Calculated properties

At the PBEsol on r²SCAN geometries level, Ti_Zr in a-ZrB2 (site average) (remark: not checked against measurements; a learned potential made the glass) shows a substitution energy relative to bulk Ti and bulk Zr of 0.10 eV.
At the HSE06 level, a pair made of the H interstitial and a F atom occupying an O lattice site (H(i)–F(O)) in theta-Al2O3 (charge +1, spin 1/2, on the O site with 3 Al at a mean 1.83 Å, about C1 symmetry, nucleus: Al with 3 O at 1.73 to 1.77 Å, 1 F at 1.86 Å and 1 H at 1.98 Å, 1.98 Å from the atom with the most spin) (remark: this charge is never the stable one; the isotropic part lacks core polarization) shows an a_iso(²⁷Al) of 53.2 MHz and a ²⁷Al anisotropic hyperfine constant b (A∥ = a + 2b) of 10.7 MHz.
At the HSE06 ΔSCF on r²SCAN geometries level, a pair made of a Ta atom occupying a Zr lattice site and a Hf atom occupying a Zr lattice site (Ta(Zr)–Hf(Zr)) in m-ZrO2 (charge +1, atom: O with 1 Ta at 2.07 Å, 2 Zr at 2.18 to 2.32 Å and 1 Hf at 2.29 Å, 2.1 Å from the defect) (remark: such values missed their lab check) shows an O 1s BE shift referenced to the same crystallographic site in the pristine host of 0.44 eV and an O 1s core-level shift with respect to the site-averaged pristine bulk value of 0.69 eV.
At the HSE06 level, an As vacancy near the interface of pseudomorphic Al0.25Ga0.75As on GaAs(001) (3.5 Å from interface 1 on the GaAs side, site with 4 Ga neighbors) (remark: one site in one model; one charge is only metastable; this method missed its lab check) shows a position of the vertical +2 → +1 level above the top of the valence band of GaAs of 0.40 eV, an E_relax after vertical transition (+2 → +1) of 0.63 eV and a mass-weighted distortion ΔQ (+2/+1) of 11.6 amu^½ Å.